wurtzite GaN [P63mc], Ca on Ga's site next to a vacancy of N, charge +1, spin 1/2, about Cs symmetry, nucleus: Ga with 4 N at 1.92 to 1.98 Å, 3.02 Å from the atom with the most spin, mean of 2 alike by PBEsol on HSE06 geometries → ⁶⁹Ga nuclear quadrupole coupling eQV_zz/h 12.0 MHz, Voronoi spin population of the atom 0.005 electrons